When an O atom (bonded to N, and to Ru of the surface) of intact adsorbed Co(CO)3(NO) on uncovered (0001) face of ruthenium (areal coverage of 0.99 per square nanometer) is calculated with r²SCAN ΔSCF on r²SCAN+rVV10 geometries (remark: its lab check passed, but had no case like this; partly dissociated, with a bond stretched by over 18%), the E_B(O 1s) (E_F = 0, calibrated to one experimental line) is 530.56 eV. We ran B3LYP-D4/C-PCM with 12 explicit outer waters on aqueous [Rh(C2H4NO2)(H2O)4]²⁺ (octahedral, singlet, ligand bound by 1 amine N and 1 carboxyl O; ligand, in any protonation state: glycinate) (remark: a structure keeps a stray imaginary mode) and found that its mean rhodium–carboxyl oxygen bond length is 1.984 Å, its mean Rh–N_amine distance is 2.024 Å, its d_avg(Rh–OH₂) is 2.081 Å, its hydrogen-bond number N_HB (donor: solute, acceptor: outer waters) is 10 and its total number of HBs accepted from the outer solvating waters is 3. We ran HSE06+rVV10 on r²SCAN+rVV10 geometries on Zr single atom on free-standing 1L 1T-PtSe₂ with one V_Pt (remark: not checked against measurements; may not be converged; the atom pulls one of the sheet's from its place; from below, a trap on the path costs more to leave; leaving the opening costs more) and found that its E_a for penetration of the sheet from above, from the landing site is 6.27 eV and its through-layer migration barrier for an atom landing on the lower face, relative to its landing site is 0.72 eV. When the reaction Rh(acac)(cod)* → Rh(cyclo[CCH2CH2CHCHCH2CH2CH])(acac)* + H* on Rh(211) precovered with 5.6 Al per nm² (1.78 nm² cell, acac: acetylacetonate, cod: 1,5-cyclooctadiene) is calculated with harmonic transition-state theory on r²SCAN+rVV10//rev-vdW-DF2 (remark: the same calculation in rev-vdW-DF2 missed its lab check on clean surfaces' barriers; it may split as it lands; the slab's lower magnetic state isn't used; may be too fast, as any rise to the separated fragments isn't counted), the 200 °C forward rate constant, log10(k/s⁻¹) is 8.4, the 300 °C forward rate constant, log10(k/s⁻¹) is 9.5 and the 400 °C forward rate constant, log10(k/s⁻¹) is 10.2. When erbium substituting for boron in zinc-blende boron phosphide (F4̄3m, cubic) is calculated with r2SCAN, the Q_Bader(Er), q = +1 is 1.56 e and the Q_Bader(Er), q = 0 is 1.56 e. We ran DD-r²SCAN on tantalum in an interstitial position in alpha-alumina (R3̄c, rhombohedral) (total magnetization (μB): 2 for q = -1, 1 for q = -2, metastable minimum for q = -2) (remark: one charge is never the lowest (negative U); the spin is unsure; such values missed their lab check) and found that its relaxation energy in charge state -1, from the equilibrium geometry of charge state -2 is 1.18 eV, its Huang–Rhys factor S for relaxation in charge state -1 from the geometry of charge state -2 is 20, its effective vibrational energy ħΩ of the charge -1 state along the -1/-2 configuration coordinate is 48 meV, its relaxation energy in charge state -2, from the equilibrium geometry of charge state -1 is 1.16 eV, its Huang–Rhys factor S for relaxation in charge state -2 from the geometry of charge state -1 is 19 and its effective vibrational energy ħΩ of the charge -2 state along the -1/-2 configuration coordinate is 48 meV. We ran PBEsol on the band of the Si-O stretch of O bonded to Hf and Si (mixed with the Hf-O stretch of O bonded to Hf and Si; one mode per cell) at the reacting site after the step O-H* + Hf(OiPr)4 → O-Hf(OiPr)3* + iPrOH on α-cristobalite SiO2(101) with 4.9 single silanols per nm² (1.6 nm² cell) (remark: not checked against measurements; another conformer than in r2SCAN+rVV10; the product may have lower forms; rough, from few k-points) and found that its absolute IR intensity A per cell (E ∥ surface, both directions summed) is 110 km/mol. We ran DD-r²SCAN on tungsten substituting for hafnium neighboring carbon substituting for oxygen in monoclinic hafnium oxide (P2₁/c, monoclinic) (most stable geometry for each charge state) (remark: its two charges lie on unlike sites or axes; not checked against measurements) and found that its acceptor ionization energy (-/0) is 4.64 eV, its pressure coefficient of the (0/-1) charge transition level with respect to the valence band edge is 31 meV/GPa and its pressure derivative of the (0/-1) level depth below the conduction-band minimum is -23 meV/GPa. When the reaction Ni(CH2CHCH2)(Cp)* → Ni(CH2CHCH)(Cp)* + H* on Si-terminated NiSi2(111) precovered with 2.6 N(CH3)2 per nm² (surface cell area 1.15 nm²) is calculated with optB88-vdW//rev-vdW-DF2 (remark: the same calculation in rev-vdW-DF2 missed its lab check on clean surfaces' barriers; it binds differently on the clean surface), the change in transition-state energy from the clean surface, with both energies relative to the gas is 0.47 eV. When gaseous Zr(NMe2)3(OSiH3) (name: tris(dimethylamido)(siloxo)zirconium) is calculated with ωB97M-V//ωB97X-D3(BJ), the proportion of N 2p character in the vertically ionised molecular orbital is 68 %, the proportion of H 1s character in the vertically ionised molecular orbital is 17 %, the proportion of Zr 4d character in the vertically ionised molecular orbital is 8 % and the rms radius of the hole orbital for vertical ionization is 1.6 Å. We ran ωB97M-V/SMD//B3LYP-D4 with no outer waters on the [Fe(C₂O₄)(OH)(H₂O)₃]⁻ anion in water (octahedral, quintet, ligand bound by 2 carboxyl O; ligand, in any protonation state: oxalate) and found that its lowest Fe–O(carboxyl) Wiberg bond index is 0.15, its largest Wiberg bond index between Fe and a carboxyl O of the ligand is 0.18, its Fe-OH bond order (Wiberg) is 0.35 and its Fe–O(water) Wiberg bond order is 0.12. We ran r2SCAN on vacancy-mediated migration of osmium in dimolybdenum carbide (Mo₂C) (Pbcn, orthorhombic) (replacing molybdenum, paired with a molybdenum vacancy, axes a < c < b, rich limits from the pure elements or spontaneous vacancy formation, competing compounds not considered) (remark: this method missed its lab check; diffusion in real samples may be far faster) and found that its diffusion activation energy at the equilibrium vacancy concentration under Mo-rich conditions is 4.97 eV and its diffusion activation energy at the equilibrium vacancy concentration under C-rich conditions is 4.72 eV. We ran r²SCAN+rVV10 on tetragonal (P42/nmc) Hf₀.₇₅Zr₀.₂₅O₂:Y with Y at a cation-site fraction of 12.5% and compensating V_O at an O-site fraction of 3.12% (fully relaxed Hf₂₁Zr₇Y₄O₆₂ supercell, one special quasi-random structure) and found that its cell volume per cation is 33.38 Å3. We ran HSE06 on r²SCAN geometries on an In atom (bonded to 6 O; 3.48 Å from the defect) at interstitial H (charge -1; as a hydroxyl; nearest metals Ga at 2.5 Å, In at 2.6 Å, In at 2.7 Å, Ga at 2.8 Å and In at 3.5 Å) in In-Ga-O in the amorphous phase (In:Ga at. ratio 2:1) (remark: such values missed their lab check, which had only other elements; a learned potential made the glass; it may ionize in a larger cell; metals trap two of the electrons, and in HSE06 such forms are almost never as stable as charge +1; the sign means little, as η is near 1) and found that its quadrupole coupling constant C_Q of ¹¹⁵In is 168 MHz. We ran HSE06 on substitutional sulfur neighboring substitutional aluminum in diamond-cubic germanium (Fd3̄m, cubic) (most stable geometry for each charge state) and found that its lowest principal elastic dipole moment at charge 0 (positive sign: defect expands the lattice) is -1.9 eV, its median of the three elastic dipole tensor eigenvalues for the defect with charge 0 (positive when the crystal tends to expand) is 4.1 eV and its largest principal value of the elastic dipole tensor in charge state 0 (positive for lattice expansion) is 4.1 eV. When the prereactive complex in the gas-phase abstraction reaction of Br atoms with Al(C₂H₅)₃ forming Al(CH₃CH)(C₂H₅)₂ and HBr (2S+1 = 2) is calculated with PW6B95-D3(BJ)//ωB97X-D3(BJ) (remark: not checked against measurements), the enthalpy relative to the separated reactants at 298 K is -182.4 kJ mol⁻¹.